Calculated properties

Formula & Space group & System & Theory & Remark & Surface energy [J/m²] \\
\hline
(110) Rh₃Mn₂Mg surface & P4/mmm, no. 123 & film thickness 8.5 Å & HSE06 & doubtful: it includes the strain energy of another functional's geometry & 1.6 \\